Simulation summary

interstitially incorporated W in amorphous LaAlO3, charge 0, mean over cells' lowest sites
functional: DD-PBE0 on r²SCAN geometries
remark: not checked against measurements; a learned potential made the glass
solution energy (against a free W atom): -2.37 eV

clean Si(001)-(2×1) under −3.0% biaxial strain, neutral Pb atom on Si's site, 2.22 nm² cell
functional: HSE06-D3(BJ)//r²SCAN+rVV10
remark: r2SCAN+rVV10 missed its lab check
segregation energy from the ninth atomic layer to the sixth atomic layer (negative if favourable): -0.04 eV

gaseous V(NEtMe), name: (ethylmethylamido)vanadium
functional: binary-encounter-Bethe (BEB) theory on G0W0 levels//ωB97X-D3(BJ)
remark: not checked against measurements
electron-impact ionization rate coefficient (Maxwellian electrons, kT = 2 eV): 1.7e-15 m³/s
electron-impact ionization rate coefficient (Maxwellian electrons, kT = 3 eV): 8.1e-15 m³/s
electron-impact ionization rate coefficient (Maxwellian electrons, kT = 5 eV): 3.6e-14 m³/s
electron-impact ionization rate coefficient (Maxwellian electrons, kT = 10 eV): 1.4e-13 m³/s

NiCl2* → NiCl* + Cl* over Ni-terminated δ-phase Ni2Si(100) (setting b < a < c) carrying 22.9 Ni atoms nm⁻², 1.05 nm² cell
functional: r²SCAN+rVV10//rev-vdW-DF2
remark: the same calculation in rev-vdW-DF2 missed its lab check on clean surfaces' barriers; may include the slab's own magnetism; no saddle was found on the path
energy of the proposed path's top above the separately adsorbed products: 0.10 eV
energy of the proposed path's top relative to the gas-phase reactant: -4.39 eV
energy of the proposed path's top less that on the clean surface, both relative to the gas: -0.93 eV

magnesium aluminate spinel, Ce_Al
functional: r²SCAN with HSE06 band edges
remark: less sure for a partly filled d or f shell; the host's gap may be too narrow; not checked against measurements
transition level above valence band (+1/0): 4.18 eV
transition level below conduction band (+1/0): 3.00 eV

La2Si2O7 in the amorphous state, one H2 molecule, at one cell's lowest site, centred 2.7 Å from the nearest atom of the undisturbed glass, closest contact H to O 2.48 Å
functional: PBE0-D3(BJ) on r²SCAN+rVV10 geometries
remark: not checked against measurements; a learned potential made the glass
solution energy (from the free gas, negative if bound): -0.16 eV

wurtzite gallium nitride (P63mc), Cd_Ga-Si_Ga associate, charge 0, C1 symmetry, local vibrational mode: the 2nd highest of 10 found about its light atoms, mainly a stretch of N-Si
functional: r2SCAN
remark: the defect has a further local mode, which wasn't calculated; may lie within the host's longitudinal optical band
isotope shift of the harmonic wavenumber (³⁰Si in place of ²⁸Si at the defect's Si): -4.5 cm-1
isotope shift of the harmonic wavenumber (¹⁵N in place of ¹⁴N at an N 1.78 Å from the defect's Si): -16.3 cm-1

tetragonal hafnium silicate (HfSiO4) (I41/amd), Si_Hf-Si_Hf associate, charge +1, spin 1/2, about C1 symmetry, nucleus: Si with 4 O at 1.60 to 1.71 Å, part of the defect, 7.07 Å from the atom with the most spin
functional: HSE06
remark: the isotropic part lacks core polarization
isotropic ²⁹Si hyperfine coupling a: 0.00 MHz
axial ²⁹Si hyperfine coupling b (A∥ = a + 2b): -0.04 MHz

HfZrO4 (Pc), Al on Zr's site next to Y on Zr's site, polar orthorhombic phase, Hf and Zr in alternate (001) planes, charge -1, spin 1/2, about C1 symmetry, nucleus: O with 1 Al at 1.91 Å, 1 Hf at 2.30 Å and 1 Y at 2.58 Å, with the most spin
functional: r²SCAN on HSE06 geometries
remark: this charge is never the stable one
quadrupole coupling eQVzz/h of ¹⁷O: -10.8 MHz
net spin on the atom (in its Voronoi cell): 0.679 electrons

the gas-phase dissociation TeH(NEt2) → Te(NEt2) + H
functional: PBE0-D3(BJ)//ωB97X-D3(BJ)
remark: not checked against measurements
bond dissociation energy at 0 K: 2.40 eV

Ti-substituted Pca2₁ ZrO2, 12.5% of cation sites, (111) film at -2% biaxial strain, one quasi-random Zr28Ti4O64 cell
functional: r²SCAN+rVV10
mean Bader charge of Zr: 2.69 e

rhombohedral bismuth telluride (R-3m), Co_Bi
functional: DD-RSH-CAM
remark: this charge state isn't settled
distance from the Co atom to its nearest neighbour, Te (charge -1): 2.87 Å
displacement of the Co atom from the lattice site (charge -1): 0.13 Å